CaNi$_{4}$Sn$_{2}$ intermetallic (space group I4/mcm), cell and coordinates from the r²SCAN meta-GGA | HSE | ballistic-limit conductance per cross-sectional area, current crossing the (001) plane: 0.597 ×10¹⁵ S/m² | ballistic-limit conductance per cross-sectional area, current crossing the (100) plane: 0.380 ×10¹⁵ S/m² | ballistic-limit conductance per cross-sectional area, current crossing the (110) plane: 0.367 ×10¹⁵ S/m² | ballistic-limit conductance per cross-sectional area, current crossing the (101) plane: 0.529 ×10¹⁵ S/m² | ballistic-limit conductance per cross-sectional area, current crossing the (111) plane: 0.483 ×10¹⁵ S/m²
amorphous In-Ga-Zn oxide (In:Ga:Zn = 1:1:2), O atom (bonded to 4 In; 3.65 Å from the defect) at an O vacancy (charge 0; the missing O was bonded to 2 In and 2 Zn; nearest metals Zn at 1.7 Å, In at 1.7 Å, In at 2.3 Å, Zn at 3.0 Å and Ga at 3.5 Å) | LAK on r²SCAN geometries (remark: such values missed their lab check; a learned potential made the glass; the structure isn't a minimum in HSE06) | ¹⁷O quadrupolar coupling constant C_Q: -2.33 MHz
amorphous InGaZnO$_{4}$ cooled from the melt at 3 K/ps, O atom (bonded to 1 In and 2 Ga at 1.87 to 2.10 Å), undefected host, quenched structure no. 1 | HSE06 on r²SCAN geometries (remark: such values missed their lab check; a learned potential made the glass) | ¹⁷O quadrupolar coupling constant C_Q: 6.27 MHz
single gas-phase pair of neutral Cl and Tc atoms, lowest state identified, atoms colliding head-on, vs. initial relative kinetic energy | scalar-relativistic Hartree-Fock (remark: not checked against measurements) | closest-approach distance at 1 eV: 1.834 Å | closest-approach distance at 3 eV: 1.749 Å | closest-approach distance at 10 eV: 1.558 Å | closest-approach distance at 30 eV: 1.316 Å | closest-approach distance at 100 eV: 1.033 Å | closest-approach distance at 300 eV: 0.798 Å
a free-standing (110) film of 8 cation layers cut from polar orthorhombic (Pca21) Hf0.5Zr0.5O2, polar axis c, Hf and Zr in alternate planes, with 1 × (3 O replaced by 2 N) on each face per 37 Å² cell | r²SCAN+rVV10 (remark: not checked against measurements) | layer-averaged cation Bader charge (cation layer 7, numbered from the side with the higher vacuum level): 2.58 e | layer-averaged cation Bader charge (cation layer 8, numbered from the side with the higher vacuum level): 2.44 e
hydroxylated α-cristobalite SiO$_{2}$(101) with 4.9 single silanols per nm², reaction O-HfCl3* + glycol → O-HfCl2(OCH2CH2OH)* + HCl (co-reactant's ligand exchange; following O-H* + HfCl4 → O-HfCl3* + HCl; the grafted Hf is bonded to one O and one OH of the surface), cell cross-section 1.63 nm² parallel to the surface | rev-vdW-DF2//r²SCAN+rVV10 (remark: not checked against measurements) | ΔE$_{ads}$ before reaction (negative if bound): -1.44 eV | reaction energy ΔE, separated reactants → separated products: -0.41 eV | energy of reaction from isolated reactants to isolated products, at the best site identified: -0.63 eV | E$_{rxn}$ with the gaseous product still adsorbed, relative to the separated reactants: -0.84 eV | energy needed to release the adsorbed product into the gas phase: 0.43 eV
amorphous Al$_{2}$O$_{3}$ film surface with an areal OH density of 7.2/nm², reaction Mo(CO)6 → Mo(CO)5* + CO at a full inhibitor layer of butylamine (bound by BuNH2 + OH* → C4H10N* + H2O; 3.6 per nm²), less one molecule per cell,, surface cell area 1.11 nm², p = 10 Pa | transition-state theory on r²SCAN+rVV10 (remark: not checked against measurements; an unconfirmed saddle; one patch of a glass that a learned potential made; the slab has a lower form; with estimated vibrations) | Arrhenius activation energy referenced to the adsorbed state at 250 °C: 1.08 eV | log10 of the pre-exponential factor for the reaction from the adsorbed state in s⁻¹ at 250 °C: 12.4 | log10 of the forward rate constant from the adsorbed state (s⁻¹) at 250 °C: 2.0 | log10 of the back-reaction rate constant in s⁻¹ at 250 °C: 12.3 | log10 of the probability of reaction per gas-surface collision at 250 °C: -9.2
N/Ta(110) penetration TS, N coverage 1.6 atoms/nm², between the most stable subsurface sites at depths of up to 2.15 Å and 2.15–4.3 Å | rev-vdW-DF2 | vibrational wavenumber of N in the frozen host (lower of two modes normal to the path): 567 cm⁻¹ | vibrational wavenumber of N in the frozen host (upper of two modes normal to the path): 590 cm⁻¹
ScRuP (scandium ruthenium phosphide) (space group P-62m), cell and coordinates from the r²SCAN meta-GGA | r²SCAN + SOC + Boltzmann transport with a constant mean free path (remark: not checked against measurements) | orbital MR (B ⊥ I, Bλ = 100 T nm, three-axis average): 0.45 % | orbital MR (B ⊥ I, Bλ = 1000 T nm, three-axis average): 31 % | ordinary (orbital) longitudinal magnetoresistance averaged over three axes at a field–mean-free-path product of 100 T nm: 0.32 % | ordinary (orbital) longitudinal magnetoresistance averaged over three axes at a field–mean-free-path product of 1000 T nm: 18 %
SiO2 on the polar faces of 4H-SiC, Si atom (bonded to 2 O at 1.65 to 1.66 Å and 1 C at 1.89 Å; 1.5 Å from the defect's centre; 1.1 Å into the amorphous SiO2 from the interface at the C face (000-1) of 4H-SiC) at an O vacancy (charge 0; 1.7 Å into the amorphous SiO2 from the interface at the C face (000-1) of 4H-SiC) in a stack | PBEsol ΔSCF on HSE06 geometries (remark: atoms' shifts narrowly missed their lab check; one small model of the interface; the frozen core made Si's shifts 12% too large in test molecules; includes this model's interface dipole) | E$_{B}$(Si 2p) − ⟨E$_{B}$⟩(Si 2p inside defect-free 4H-SiC): 0.87 eV | initial-state part of ΔE$_{B}$(Si 2p) w.r.t. the mean E$_{B}$ of interior sites in 4H-SiC with the defect absent: 0.69 eV | total minus initial-state Si 2p core-level shift, both referenced to the mean line inside defect-free 4H-SiC: 0.18 eV
a-Ga$_{2}$O$_{3}$, O atom (neighbours Ga at 1.84 Å (which has 4 O), Ga at 1.88 Å (5 O), Ga at 1.95 Å (3 O); 3.14 Å from the defect) at an O vacancy holding one H (charge -1; as H on metal; the missing O was bonded to 3 Ga; nearest metals Ga at 1.6 Å, Ga at 1.6 Å, Ga at 2.1 Å, Ga at 3.3 Å and Ga at 3.4 Å) | r²SCAN ΔSCF (remark: not checked against measurements; a learned potential made the glass; metals trap two of the electrons, and in HSE06 such forms are almost never as stable as charge +1; without the cell's charged background, about 0.2 eV higher per unit of positive charge) | E$_{B}$(O 1s) − ⟨E$_{B}$(O 1s, defect-free film)⟩: 0.42 eV
CaCo2Si2 (space group I4/mmm), (111) top surface, current in that plane and perpendicular to [1-10], single crystal with fully diffuse surfaces | r²SCAN + a Boltzmann size-effect model (remark: not checked against measurements; its bulk resistivity comes from a calculation that missed its lab check) | thin-film resistivity at 295 K and 5 nm thickness: 19.1 micro-ohm cm | thin-film resistivity at 295 K and 10 nm thickness: 14.1 micro-ohm cm | thin-film resistivity at 295 K and 20 nm thickness: 11.3 micro-ohm cm
bare Ge(001)-2×1 surface, reaction Sn (second layer) + Ge (top layer) → Sn (top layer) + Ge (second layer) (direct exchange between the top two layers; the two bonded atoms swap places directly, with no adatom or vacancy to help), cell cross-section 2.56 nm² parallel to the surface | r²SCAN+rVV10 (remark: a bare dimer is flat rather than buckled in some state) | ΔE$_{ZPE}$ of the reaction: 0.00 eV
single gas-phase pair of neutral Mn and Zn atoms, lowest electronic state found, unrestricted calculation | scalar-relativistic r²SCAN | mean-square total spin ⟨S²⟩ at a distance of 0.25 Å: 0.75 | mean-square total spin ⟨S²⟩ at a distance of 0.3 Å: 0.76 | mean-square total spin ⟨S²⟩ at a distance of 0.35 Å: 0.76 | mean-square total spin ⟨S²⟩ at a distance of 0.4 Å: 0.75 | mean-square total spin ⟨S²⟩ at a distance of 0.45 Å: 0.75 | mean-square total spin ⟨S²⟩ at a distance of 0.5 Å: 0.91
LaPdSb2 (space group P4/nmm), r2SCAN structure | LAK (remark: without dispersion, so weakly bound layers or chains may lie too far apart) | ρλ along the a axis at constant λ: 13.7 ×10⁻¹⁶ Ω m² | product of bulk resistivity and electron mean free path for current along c, with constant mean free path: 63.4 ×10⁻¹⁶ Ω m² | resistivity-mean free path product ρλ in the constant-λ approximation (from the orientationally averaged conductivity): 18.6 ×10⁻¹⁶ Ω m²
hydroxylated monoclinic HfO$_{2}$(-111) with 2.3 terminal and 2.3 bridging OH/nm², reaction O-H* + GaEt3 → O-GaEt2* + C2H6 (first ligand exchange), cell cross-section 1.31 nm² parallel to the surface | ωB97M-V//r²SCAN+rVV10 (remark: not checked against measurements; other bonds change too) | reaction energy ΔE, separated reactants → separated products: -2.44 eV | E$_{rxn}$ with the gaseous product still adsorbed, relative to the separated reactants: -1.76 eV
amorphous Si3N4, one He atom, at one cell's lowest site, centred 2.61 Å from the nearest atom of the undisturbed glass, closest contact He to N 2.63 Å | PBE0-D3(BJ) on r²SCAN+rVV10 geometries (remark: not checked against measurements; a learned potential made the glass) | E$_{sol}$ (vs. free gas, < 0 if bound): 0.10 eV
a free-standing (110) film of 8 cation layers cut from cubic (fluorite, Fm-3m) CeO2, with 6 H2O taken up on each face per 42 Å² cell | one-shot HSE06 on r²SCAN+rVV10 orbitals and geometries (remark: not checked against measurements; some molecules are loosely bound and turn easily; sensitive to the arrangement of H; the k-mesh can miss a band edge) | ionization energy averaged over both surfaces: 7.64 eV
reaction Ru(cymene)(tmm)* + O* → Ru(CH2C(CH)CH2)(cymene)* + OH* on Ru(0001), cymene: p-cymene, tmm: trimethylenemethane | optB88-vdW//rev-vdW-DF2 (remark: this method puts whole depositions too far uphill) | ΔE$_{r}$ (each adsorbed species calculated separately): -2.17 eV
surface reaction CH$_{2}$C(CH$_{2}$)NCH_ads → CH$_{2}$C(CH$_{2}$)N_ads + CH_ads on CoSi$_{2}$(111), Si termination | r²SCAN+rVV10//rev-vdW-DF2 (remark: not checked against measurements) | ΔE$_{r}$ (each adsorbed species calculated separately): 0.08 eV
bare TiN(100), C atom (in C4F6; bonded to F and 2 C; one of 2 alike) of reacted octafluorocyclobutane (split into C4F6 (on Ti) and 2 × F (on Ti)), coverage 0.86 per nm² | r²SCAN on r²SCAN+rVV10 geometries (remark: other products may be lower) | ground-state partial charge on C from Bader analysis: 0.63 e
(Mg, Zr)-codoped w-AlN with Mg on 4.17% and Zr on 4.17% of cation sites, zero stress, one Al$_{44}$Mg$_{2}$Zr$_{2}$N$_{48}$ SQS supercell, best unconstrained minimum-energy path found for switching 48 f.u. | GGA-PBEsol (remark: not checked against measurements) | polarization switching barrier: 84.2 meV per formula unit
regular O atom near the a-Al$_{2}$O$_{3}$/a-InGaZnO$_{4}$ interface, 2.4 Å into the amorphous InGaZnO4 from interface 1, total charge +1, reaction: O-H → H on another O, sought towards the channel's middle | HISS + transition-state theory with a kT/h prefactor (remark: one path at one site in one model; may include a change elsewhere in the stack; not checked against measurements) | log10(k$_{f}$/s⁻¹) with zero-point energy correction at 125 °C: 9.7 | log10(k$_{f}$/s⁻¹) with zero-point energy correction at 400 °C: 11.2
Mg/Ta co-substituted anatase TiO$_{2}$ with 4 Mg and 8 Ta on the Ti sublattice per 12 f.u., lowest in energy of the arrangements tried, relaxed to σ$_{ij}$ = 0, P-1 space group | r²SCAN+rVV10 (remark: not checked against measurements) | oxygen character of the valence-band-edge states: 0.95 | tantalum character of the valence-band-edge states: 0.05 | Ta-projected weight of the conduction band edge: 0.84 | O-projected weight of the conduction band edge: 0.15